First-principles data

Compound & Space group & System & Theory & Remark & Result \\
\hline
Bi2Ca & Cmcm, #63 & (130) facet & GGA-PBE & - & work function Φ 3.6 eV \\
WBeN2 & P63mc, #186 & (10-10) facet, another cut & r²SCAN & - & work function Φ 5.7 eV \\
ZnSc3O & Pm-3m, #221 & (110) facet & r²SCAN & - & work function Φ 2.8 eV \\
Bi2Pd3Se2 & C2/m, #12 & - & r²SCAN & - & calculated density 9.52 g cm⁻³; energy relative to the most stable decomposition products -1 meV/atom; cohesive energy 3.51 eV per atom; total density of states (TDOS) at EF 0.28 per eV per atom \\
SnCdNi2La4 & I4/mcm, #140 & - & r²SCAN & - & calculated density 6.74 g cm⁻³; cohesive energy 4.16 eV per atom \\
ML hexagonal BN structure no. 903585 (atoms added: 2 C and 1 Si, atoms removed: 1 B and 1 N) & - & - & our DFT code (PBEsol) & - & energy change from the start 1.36 eV \\
Ga-doped Si (10^18.4 cm⁻³) grown at 850 °C & - & - & HSE (25% exact exchange in Si, 33% in Ge) defect energies in mass action & an upper limit & log10(compensating charge concentration [cm^-3]) 12 \\
Ba2CuO2I & I4/mmm & - & r2SCAN+rVV10 & - & net spin moment 0.0 Bohr magnetons per atom \\
GaAs with 50% GaSb, doped with 10^19.3 cm⁻³ Zn, grown at 550 °C with anion share 0.3 & - & - & our DFT code (r2SCAN) & an upper limit & log10(compensating charge concentration [cm^-3]) 12 \\
B2 ruthenium monosilicide & - & (210) facet & GGA-PBE & - & surface energy γ 1.9 J m-2 \\
CsBi2F7 & P21 & no spin & r²SCAN & - & volume 19 Å^3/atom \\
Pb2Ca & I41/amd, #141 & - & r²SCAN & - & E_form -0.5 eV per atom \\
CaRaSbH & P4/nmm, #129 & (001) facet & r2SCAN+rVV10 & - & surface energy γ 0.3 J m-2 \\
Rb3BiBr6 & R-3 & - & r2SCAN+rVV10 & - & volume 41 Å^3/atom \\
Pd7Ir2Ta3 & C2/m, #12 & - & r²SCAN & - & volume 15 Å^3/atom \\
rubidium orthosilicate (Rb4SiO4) & I-4, #82 & - & r²SCAN & - & volume 21 Å^3/atom \\
K4ZnP2 & R-3m & - & HSE & - & theoretical direct band gap 1.77 eV \\
ordered K1.5Na0.5SO4 & P-3m1, #164 & - & r²SCAN & - & ε∞ (r2SCAN) 2.27 \\
fourfold vacancy beside Mg in polar HfO2 at Δμ(O) = −4.5 eV & - & - & VASP (PBEsol, Makov-Payne) & - & adiabatic detrapping energy of the first captured electron 1.32 eV; effective correlation energy U 0.242 eV \\
ThPd2GeSi & I4mm & (112) surface & r2SCAN+rVV10 & - & surface energy γ 1.7 J m-2 \\
Na2Ge4O9 & C2, #5 & - & HSE & - & theoretical band gap 4.7 eV \\
VLaNaO4 & P4/nmm, #129 & - & r²SCAN & - & maximum local magnetic moment 0.66 μB; volume magnetization μ0M 0.00 T; lowest energy among non-FM spin configurations, referenced to FM -68 meV per magnetic atom \\
PtSr2H2 & P-3m1, #164 & - & r²SCAN & - & net spin moment 0.0 Bohr magnetons per atom \\
TmGaO3 & P-3c1 & - & r²SCAN & - & average surface energy γ_avg of the Wulff particle 1.30 J m-2; proportion of the equilibrium particle surface occupied by the dominant facet type 51 %; degree of flatness of the equilibrium particle shape 1; nanoparticle formation energy (size 5 nm) -2.935 eV per atom \\